Computed values

With r2SCAN+rVV10, we obtain for monoclinic Cs2Sc2ZrS6 in C2/m an incompressibility of 44 GPa.
Calculations on FePd3Au2 in Cmmm with DFT (r2SCAN) yield an incompressibility of 168 GPa.